DFT results

HSE06 hybrid DFT predicts that a pair made of the O vacancy and Si-site P (VO–PSi) in low quartz (O2Si) (charge 0, spin 1/2, about C1 symmetry, nucleus: O with 2 Si at 1.61 to 1.64 Å, 1.64 Å from the atom with the most spin, the higher in isotropic coupling's size of 2 such) has an atomic p spin population ρp (PAW sphere) of 0.054 electrons.
HSE06 hybrid DFT predicts that a pair made of Hf-site Si and O-site N (SiHf–NO) in monoclinic HfO2 (charge 0, spin 1/2, on the O site with 4 Hf at a mean 2.20 Å, about C1 symmetry, nucleus: O with 3 Hf at 2.06 to 2.15 Å, 2.39 Å from the atom with the most spin) (remark: this charge is never the stable one) has an atomic p spin population ρp (PAW sphere) of 0.128 electrons.
HSE06 hybrid DFT predicts that La on Al's site in alpha-Al2O3 [R-3c] (charge +1, spin 1/2, about C1 symmetry, nucleus: O with 3 Al at 1.86 to 1.95 Å, 1 O at 2.08 Å and 1 La at 2.22 Å, 2.08 Å from the atom with the most spin) has an atomic p spin population ρp (PAW sphere) of 0.334 electrons.